First-principles data

Sc3Ni6ZnIn2 in Immm, orthorhombic by r²SCAN → average bond length from Zn to its 8 closest atoms 2.577 Å
Sc3Ni6Zn2In in Immm, orthorhombic by r²SCAN → average bond length from Zn to its 8 closest atoms 2.595 Å